DFT results

| compound | system | functional | remark | result |
|---|---|---|---|---|
| freestanding (101)-oriented monoclinic ZrO₂ (P21/c) thin film with a thickness of 7 cation layers | bare | HSE06 on r2SCAN+rVV10 geometries | this method missed its lab check; the k-mesh can miss a band edge | IP (bulk VBM, average of both sides) 6.88 eV |
| slab model of the orthorhombic Pca21 HfO₂ (011) surface (free-standing, 8 cation layers) | polar axis c, with 1 × (O added as a peroxide) on each face per 37 Å² cell | r2SCAN+rVV10 | the same calculation in HSE06 missed its lab check; it may have no barrier to the lower form; only metastable; the k-mesh can miss a band edge | ionisation energy from the bulk band edge (polarisation's positive face) 5.98 eV; ionization energy from the bulk VBM at the negative polar surface 7.18 eV |
| slab model of the orthorhombic Pca21 Hf₀.₅Zr₀.₅O₂ (001) surface (free-standing, 6 cation layers) | polar axis c, Hf and Zr in alternate planes, with 1 × (O replaced by NH) on each face per 26 Å² cell, faces named by its polarization as cut | one-shot HSE06 on r2SCAN+rVV10 orbitals and geometries | not checked against measurements; the film left that phase as it relaxed, and what it became depends on the search; sensitive to the arrangement of H; the k-mesh can miss a band edge | ionization potential of the positively poled surface 6.35 eV; ionization potential of the negatively polarized surface 6.03 eV; depth of the conduction band minimum below the vacuum level of the positive polar face 2.14 eV; P− surface electron affinity 1.82 eV; calculated band gap (counting any surface states) 4.21 eV |
| a free-standing (11-20) film of 8 cation layers cut from α (corundum, R-3c) Al2O3 | indexed on a 4.8 × 4.8 × 13.0 Å cell, bare | one-shot HSE06 on r2SCAN+rVV10 orbitals and geometries | this method missed its lab check; the k-mesh can miss a band edge | IP (bulk VBM, average of both sides) 9.63 eV |